| Crystal | Symmetry | Functional | Partial DOS of Ca 3d states at EF per eV and Ca atom | Partial DOS of Ag 4d states at EF per eV and Ag atom | Partial DOS of Au 5d states at EF per eV and Au atom |
|---|---|---|---|---|---|
| CaAgAu4 | F-43m | DFT-r2SCAN | 0.23 | 0.017 | 0.081 |